DFT results

| formula | system | method | remark | result |
|---|---|---|---|---|
| Ge(111), with one H on each top Ge atom | etch step (*Ge)2GeF2 + HF(g) + HF(g) → (*Ge)GeF3 + *GeH + HF(g) (HF breaking the Ge-Ge back bond, with a second HF as the proton's relay; once the site has reacted with 1 HF), 1.25 nm² cell | transition-state theory on RPBE//r2SCAN+rVV10 | r2SCAN+rVV10 missed its lab check on barriers; a lower path may exist | log₁₀ of the surface reaction rate constant k (s⁻¹) from the adsorbed state at 25 °C -29.4; log₁₀ of the surface reaction rate constant k (s⁻¹) from the adsorbed state at 250 °C -11.9; log₁₀ of the surface reaction rate constant k (s⁻¹) from the adsorbed state at 600 °C -2.6 |
| amorphous SiO$_{2}$ surface with 4.1 OH groups per square nanometer | reaction O-H* + O-Mg(EtCp)* → (O)2Mg* + EtCpH (later ligand exchange; following O-H* + Mg(EtCp)2 → O-Mg(EtCp)* + EtCpH; the grafted Mg is bonded to one O and one OH of the surface), simulation cell of area 1.45 nm² | transition-state theory on HSE06-D3(BJ)//r2SCAN+rVV10 | r2SCAN+rVV10 missed its lab check on barriers; one patch of a glass that a learned potential made; the products lie above the transition state | log10 of the rate constant of crossing the barrier in s⁻¹ from the start of the path at 100 °C 5.2; log10 of the rate constant of crossing the barrier in s⁻¹ from the start of the path at 200 °C 6.8; log10 of the rate constant of crossing the barrier in s⁻¹ from the start of the path at 300 °C 7.8; log10 of the rate constant of crossing the barrier in s⁻¹ from the start of the path at 400 °C 8.6 |
| bare amorphous HfO2 | etch step Br2(g) → Br (on 1 Hf and 1 O) + Br (on 1 Hf) (Br2 breaking its Br-Br bond), 1.19 nm² cell | transition-state theory on rev-vdW-DF2//r2SCAN+rVV10 | not checked against measurements; a lower path may exist; one patch of a glass that a learned potential made | log10 of the rate constant of crossing the barrier in s⁻¹ from the start of the path, 25 °C 8.4; log10 of the rate constant of crossing the barrier in s⁻¹ from the start of the path, 250 °C 10.2; log10 of the rate constant of crossing the barrier in s⁻¹ from the start of the path, 600 °C 11.1 |
| bare (111) facet of bixbyite-structured In$_{2}$O$_{3}$ | ligand transfer O* + SOBr2 → O-SOBr* + Br*, which hands Br to a top In atom (originally bonded to 5 O), cell area 1.78 nm² | transition-state theory on HSE06-D3(BJ)//r2SCAN+rVV10 | not checked against measurements; the barrier may be largely the molecule's release from another site | log10 k (k in s⁻¹) at 150 °C, starting from the adsorbed state 6.6; log10 k (k in s⁻¹) at 250 °C, starting from the adsorbed state 7.8; log10 k (k in s⁻¹) at 350 °C, starting from the adsorbed state 8.6 |
| bare (10$\bar{1}$0) surface of wurtzite ZnO | etch step *OH + *OH → *O + H2O(g) (H2O forming from OH and a neighbouring OH; once the site has reacted with 2 HF), in-plane cell area of 1.34 nm² | transition-state theory on HSE06-D3(BJ)//r2SCAN+rVV10 | not checked against measurements; the initial surface may have a lower form; the products lie above the transition state | log (base 10) of the elementary rate constant for barrier crossing, in 1/s, at a temperature of 25 °C -15.8; log (base 10) of the elementary rate constant for barrier crossing, in 1/s, at a temperature of 250 °C -3.3; log (base 10) of the elementary rate constant for barrier crossing, in 1/s, at a temperature of 600 °C 3.4 |
| otherwise bare GaAs(110) | reaction H* + H* → H2(g) (recombinative desorption) at two bonded surface atoms (Ga-H and Sb-H), surface supercell of 1.35 nm² | transition-state theory on RPBE//r2SCAN+rVV10 | r2SCAN+rVV10 missed its lab check on barriers | log10 of k in 1/s for the activated step at a temperature of 400 °C 6.2; log10 of k in 1/s for the activated step at a temperature of 550 °C 7.4; log10 of k in 1/s for the activated step at a temperature of 700 °C 8.3 |
| β-Si3N4(0001) with 6.0 NH2 and 6.0 NH per nm² | reaction Fe(CO)5 → Fe(CO)4* + CO (neutral ligand's displacement), 1.50 nm² cell | transition-state theory on rev-vdW-DF2//r2SCAN+rVV10 | not checked against measurements | log10 k (s⁻¹) for barrier crossing from the adsorbed state, 300 °C 0.2; log10 k (s⁻¹) for barrier crossing from the adsorbed state, 400 °C 2.2 |
| InP (111)A (clean, 2x2 reconstruction) | reaction AsH2C(CH3)3(g) → AsHC(CH3)3* + H* (dissociative adsorption; AsHC(CH3)3 goes to the In atom and H to the P atom) at two bonded surface atoms (bare In and bare P), surface supercell of 1.80 nm² | transition-state theory on rev-vdW-DF2//r2SCAN+rVV10 | r2SCAN+rVV10 missed its lab check on barriers | log10 k (s⁻¹) for barrier crossing from the adsorbed state, 400 °C 6.6; log10 k (s⁻¹) for barrier crossing from the adsorbed state, 550 °C 7.7; log10 k (s⁻¹) for barrier crossing from the adsorbed state, 700 °C 8.5 |